Calculated properties

compound & symmetry & functional & Bader partial charge averaged over La sites [e] & Bader partial charge averaged over Co sites [e] & Bader partial charge averaged over Ni sites [e] & Bader partial charge averaged over P sites [e] \\
\hline
La2CoNi3P4 & P-4m2 & r2SCAN & 1.56 & 0.14 & -0.06 & -0.77 \\